First-principles data

Calculations on O-site Cl paired with Zr-site Sr in monoclinic zirconium dioxide (charge -2, spin 1/2, on the O site with 3 Zr at a mean 2.09 Å, about C1 symmetry, nucleus: Zr with 7 O at 2.06 to 2.30 Å, 3.09 Å from the atom with the most spin) with DD-PBE0 on HSE06 geometries yield a Voronoi spin population of the atom of 0.189 electrons.
With rev-vdW-DF2//r2SCAN+rVV10, we obtain for the ligand transfer F* + SiHCl(CH3)2 → H* + SiFCl(CH3)2, which hands H to a top Al atom (originally bonded to 5 F) on 5-fold site of α-AlF3(01-12) (surface unit cell of 1.92 nm²) (remark: not checked against measurements) a reactant adsorption energy before reaction (negative means binding) of -0.93 eV, an E_rxn, isolated reactants to isolated products of 0.77 eV and an E(adsorbed products) − E(separated reactants) of 0.96 eV.
Calculations on the aqueous cleavage of the Al-Sb bond of AlCl2(H2O)-SbH2 (a cluster model of AlSb) by HF (3 further explicit waters, etchant at 1 mol/L, a path on which the metal first binds the new group) with ωB97M-V/SMD//B3LYP-D4 (remark: this method missed its lab check; the change with temperature is unreliable; the metal has fewer neighbors than in many solids, so may react far more easily than its film; the metal may hold too few waters; ωB97M-V's barriers on metals are below measured ones) yield a Gibbs free energy barrier at 80 °C (largest rise from the reactants or any preceding minimum) of 40.3 kJ mol⁻¹ and a per-bond log10 TST rate (rate in s⁻¹) for 1 M etchant at T = 80 °C of 6.9.
Calculations on the reaction Zr(OH)4* → Zr vacancy + Zr(OH)4(g) at a top Zr atom (originally bonded to 6 F) on ZrF4 (β polymorph), (100) surface (surface unit cell of 1.54 nm²) with RPBE//r2SCAN+rVV10 (remark: not checked against measurements) yield a desorption energy of the etching product of 1.29 eV.